Calculated properties

formula & symmetry & case & method & remark & mean electron mass [m_e] \\
\hline
C12H8AgN5O3 & C2 & at 4 GPa & rVV10 & - & 1.88 \\
trigonal Li$_{2}$SiTe$_{3}$ & P31m, #157 & - & MGGAC & - & 0.23 \\
tetragonal K$_{2}$LiScBr$_{6}$ & P4/mbm, #127 & - & mTASK & - & 0.83 \\
triclinic ScBiSe$_{3}$ & P-1, #2 & - & DFT (r2SCAN) & - & 1.15 \\
monoclinic C$_{6}$H$_{4}$BCl$_{3}$N$_{2}$Se & C2/m, #12 & - & TASK & - & 2.89 \\
orthorhombic LaTaO$_{4}$ & Pbca, #61 & +1.2% biaxial strain in the (001) plane & DFT (r2SCAN) & - & 0.68 \\
CH3N3O2S & P-1 & +2% uniaxial strain along [001] & HSE06+D3 & - & 5.50 \\
RbHgTlCl6 & P312 & - & TASK & - & 1.88 \\
MgPbZnSe3 & P63mc & at 6 GPa & DFT (r2SCAN) & - & 0.54 \\
orthorhombic GeH$_{3}$Cl & Cmc2$_{1}$, #36 & at 1 GPa & MS0 & - & 0.56 \\
tetragonal ordered Hf$_{0.5}$Zr$_{0.5}$GeO$_{4}$ & P-42m, #111 & - & WC & - & 0.25 \\
monoclinic ordered CuGa$_{0.5}$Al$_{0.5}$SSe & C2, #5 & - & DFT (r2SCAN) & - & 0.18 \\
hexagonal TlYbS$_{2}$ & P6$_{3}$/mmc, #194 & - & DFT (PBEsol) & - & 0.36 \\
tetragonal CaTiO$_{3}$ perovskite & - & +0.75% uniaxial strain along [110] & DFT (PBEsol) & doubtful & 0.75 \\
triclinic C$_{18}$H$_{8}$B$_{2}$N$_{4}$O$_{4}$ & P-1, #2 & at 2 GPa & rVV10 & doubtful: two programs disagree under rVV10 & 2.27 \\
Mg4HgS5 & R-3m & - & DFT (r2SCAN) & - & 0.42 \\